With PBEsol, we obtain for the band of the antisymmetric B-Cl stretch of Cl bonded to B (mixed with the skeletal bend at B bonded to two Cl and O; one mode per cell) at the reacting site after the step O-SiMe3* + BCl3 → O-BCl2* + SiMe3Cl (earlier: SiMe3(NMe2) binds at O-H and loses NMe2 as HNMe2) on α-cristobalite SiO2(101) with 4.9 single silanols per nm² (1.6 nm² cell) (remark: not checked against measurements; the product may have lower forms) an IR intensity per cell with the field normal to the surface of 160 km/mol.